DFT results

compound, system, functional, remark, force on HF at 16.3 fs (positive back toward the surface) [eV/Å], force on HF at 32.8 fs (positive back toward the surface) [eV/Å], force on HF at 49.3 fs (positive back toward the surface) [eV/Å], force on HF at 68.8 fs (positive back toward the surface) [eV/Å], force on HF at 88.3 fs (positive back toward the surface) [eV/Å], force on HF at 109.3 fs (positive back toward the surface) [eV/Å]
"rearranged form of amorphous SiO2 with free OH, then modified (added HF: 5.5 per nm²)", "recoil ejection of HF from the surface, kick along the outward normal to the group HF as a whole, which has no covalent bonds to the surface and whose F lies 2.78 Å below the highest atom, 1.45 nm² cell at 0 K, one trajectory after a recoil of 1.144 eV", r2SCAN molecular dynamics, "may be off, as the trajectory didn't conserve energy well; a learned potential made the glass", 0.25, 0.18, 0.26, 0.20, 0.20, 0.27